| formula | system | functional | remark | (+4/+3) charge transition level above the VBM of amorphous In$_{2}$O$_{3}$ [eV] |
|---|---|---|---|---|
| Fe substituting for In near the a-HfO$_{2}$/a-In$_{2}$O$_{3}$ interface | distance from interface 1 into the amorphous In$_{2}$O$_{3}$: 3.0 Å | HSE06 | one site in one model; one charge is only metastable; the glass itself may hold the carrier; includes a wider rearrangement of the stack; involves a charge at which the stack's own anions bond to each other | -0.40 |